DFT results

At the GGA-PBE level, rhombohedral CuInSSe (#160) (under uniaxial strain of +1% in the [11-20] direction) shows a lattice parameter c of 20.08 Å, a density ρ of 5.094 g/cc, an avg. NN distance rNN of 2.447 Å, a shortest Se–neighbor distance in the first coordination shell of 2.662 Å and a mean transverse normal strain of -0.318 %.